According to rVV10, C$_{15}$H$_{10}$O$_{2}$ (P$\bar{1}$) (at 1 GPa) (remark: without LO-TO splitting) has a highest-frequency Γ mode without LO–TO splitting of 3155 cm-1.
According to PBEsol, Ca$_{2}$SnN$_{2}$ (C2/m) (remark: without LO-TO splitting) has a highest-frequency Γ mode without LO–TO splitting of 517 cm-1.